Computed values

HSE06 hybrid DFT gives Ga replacing Zn (GaZn) in K$_{4}$ZnSb$_{2}$ (R$\bar{3}$m) (1 of 4 replaced) (remark: doubtful: differences from other cells or methods may come from unequal k-meshes, smearings or other settings) a calculated largest spacing between adjacent energy levels near the Fermi level of 0.975 eV. vdW-DF-C09 predicts that As replacing Al (AsAl) in L10 TiAl (12.5% As doping) has a density of electronic states g(E) within roughly 0.4 eV on either side of the Fermi level of 0.779 states/eV per atom. PET-MAD-S 1.6 (machine-learned potential) predicts that CdZnSn$_{2}$As$_{4}$ (I$\bar{4}$) has a bulk modulus of 56 GPa. SOGGA11 predicts that a neutral vacancy on the Se sublattice (VSe) (site 5 of 6) in Pt$_{5}$S$_{3}$Se$_{6}$Te (P3m1) (cell size N$_{atoms}$ = 45) has a density of electronic states g(E) within roughly 0.4 eV on either side of the Fermi level of 0.305 states/eV per atom. DFT-LDA predicts that Al2GaInB2Sb6 (C2) has an energy relative to the composition-weighted average of InAlBSb$_{3}$ and GaAlBSb$_{3}$ in their Imm2 forms of 3.565 meV atom⁻¹. DFT (PBEsol) gives a nanosheet of WNbTe4 (remark: doubtful: the cell and its end members may not have kept one structure) a mixing enthalpy ΔH$_{mix}$ with respect to WTe$_{2}$ and NbTe$_{2}$ in the same 2D structure of 4.335 meV atom⁻¹. Stillinger-Weber (force field) predicts that HgZn$_{2}$Te$_{3}$ (I$\bar{4}$m2) (remark: without LO-TO splitting) has a highest Γ-point phonon frequency of 270 cm⁻¹. PET-MAD-S 1.6 (machine-learned potential) gives TaAuAg (P4/nmm) (remark: without LO-TO splitting) a highest Γ-point phonon frequency of 164 cm⁻¹. r2SCAN+D3(BJ) predicts that HfZrS$_{3}$Se (C2/m) (remark: doubtful) has an electron effective mass m* of 0.59 mₑ. r2SCAN+SOC predicts that RuRh$_{2}$Pd (P4/mmm) has a calculated bandgap energy of 0.00 eV. SCAN+rVV10 predicts that a neutral Se vacancy (4-fold site) in BaBiSe3 (P-1) (30-atom cell, from the pure elements) (remark: doubtful: it includes the strain energy of another functional's geometry) has a defect formation energy of 0.58 eV. r2SCAN+D3(BJ)-ATM+SOC predicts that a neutral vacancy on the Ir sublattice (VIr) in IrPt (P4/nmm) (cell size N$_{atoms}$ = 32) has a density of electronic states g(E) within roughly 0.4 eV on either side of the Fermi level of 1.029 states/eV per atom.